Crystal; Symmetry; Case; Theory; Remark; Result
Mo2SSe2Te; R3m; -2.4% biaxial strain in the (0001) plane; r2SCAN+D3(BJ); -; volume 20.1 Å³ per atom
HfFeGa5; P4/mmm; -1.2% uniaxial strain along [100]; HSE06 hybrid DFT; -; calculated band gap 0.00 eV
4H-stannic sulfide; -; -; rev-vdW-DF2; -; volume 23.1 Å³ per atom
BSiPN4; R3; -; PET-OMat-S (machine-learned potential); -; volume 11.9 Å³ per atom
Rb2AsOF5; I4mm; -0.5% biaxial strain in the (110) plane; DFT (PBEsol); -; "lowest optical phonon at the zone centre (negative if imaginary) 47.04 cm⁻¹; mean electronic relative permittivity 2.134; long-wavelength refractive index (mean over directions) 1.461"
WRu; Pmma; -; PET-OMat-S (machine-learned potential); -; energy of formation 0.07 eV per atom
Mo4Ni3; P6/mmm; -; DFT (PBEsol); -; bulk modulus 271 GPa
Y2Rh2Cu; Immm; -; DFT (PBEsol); without LO-TO splitting; top optical phonon 230 cm⁻¹